First-principles data

We ran DFT (r2SCAN) on the 119Sn Mössbauer parameters of LiCrSnS4 (space group No. 74) and found that its isomer shift at Sn nuclei (CaSnO3 or SnO2 standard) is 1.20 mm/s, its Sn quadrupole splitting is 0.31 mm/s, its Vzz at the Sn nucleus is -3.70 ×10²¹ V/m² and its Sn quadrupolar asymmetry parameter ηQ is 0.33.

We ran r2SCAN+rVV10 on the 119Sn Mössbauer parameters of Ba2CaSnSe4 (space group No. 10) and found that its isomer shift at Sn nuclei (CaSnO3 or SnO2 standard) is 3.99 mm/s, its Sn quadrupole splitting is -0.03 mm/s, its Vzz at the Sn nucleus is 0.35 ×10²¹ V/m² and its Sn quadrupolar asymmetry parameter ηQ is 0.17.

When the 119Sn Mössbauer parameters of LaPd2Sn (space group No. 194) is calculated with DFT (r2SCAN), the isomer shift at Sn nuclei (CaSnO3 or SnO2 standard) is 1.66 mm/s, the Sn quadrupole splitting is -0.84 mm/s, the Vzz at the Sn nucleus is 10.1 ×10²¹ V/m² and the Sn quadrupolar asymmetry parameter ηQ is 0.00.

When the 119Sn Mössbauer parameters of Au2ZnSn (space group No. 11) is calculated with DFT (r2SCAN), the isomer shift at Sn nuclei (CaSnO3 or SnO2 standard) is 2.58 mm/s, the Sn quadrupole splitting is 0.53 mm/s, the Vzz at the Sn nucleus is -6.36 ×10²¹ V/m² and the Sn quadrupolar asymmetry parameter ηQ is 0.21.

When the 119Sn Mössbauer parameters of SnPO3F (space group No. 14) is calculated with r2SCAN+rVV10, the isomer shift at Sn nuclei (CaSnO3 or SnO2 standard) is 3.46 mm/s, the Sn quadrupole splitting is 2.00 mm/s, the Vzz at the Sn nucleus is -24.0 ×10²¹ V/m² and the Sn quadrupolar asymmetry parameter ηQ is 0.21.

We ran DFT (r2SCAN) on the 119Sn Mössbauer parameters of BaPdSnGe2 (space group No. 107) and found that its isomer shift at Sn nuclei (CaSnO3 or SnO2 standard) is 2.11 mm/s, its Sn quadrupole splitting is 0.55 mm/s, its Vzz at the Sn nucleus is -6.66 ×10²¹ V/m² and its Sn quadrupolar asymmetry parameter ηQ is 0.00.

We ran DFT (r2SCAN) on the 119Sn Mössbauer parameters of MgAu6Sn (space group No. 123) and found that its isomer shift at Sn nuclei (CaSnO3 or SnO2 standard) is 2.23 mm/s, its Sn quadrupole splitting is -0.30 mm/s, its Vzz at the Sn nucleus is 3.65 ×10²¹ V/m² and its Sn quadrupolar asymmetry parameter ηQ is 0.00.

When the 119Sn Mössbauer parameters of Sr2Pt2Ga3Sn (space group No. 8) is calculated with DFT (r2SCAN), the isomer shift at Sn nuclei (CaSnO3 or SnO2 standard) is 1.91 mm/s, the Sn quadrupole splitting is -0.68 mm/s, the Vzz at the Sn nucleus is 8.09 ×10²¹ V/m² and the Sn quadrupolar asymmetry parameter ηQ is 0.33.